Q: What does r²SCAN give for hexagonal LiIO3 (P63, #173)?
A: The formation energy is -1.00 eV/atom.
Experimentally, LiIO3 (P63) has a formation enthalpy of -503 kJ/mol (298 K).